SiTeS4 (space group P2/m); PET-MAD-S 1.6+D3(BJ) (machine-learned potential) (remark: without LO-TO splitting); ω_max(Γ) 430 1/cm
Cu2O (space group Pn-3m), +0.75% uniaxial strain along [111]; rigid-ion Morse (force field); ΔE vs. the undeformed cell 0.124 meV/atom; uniaxial stress (+ tensile, − compressive) 0.405 GPa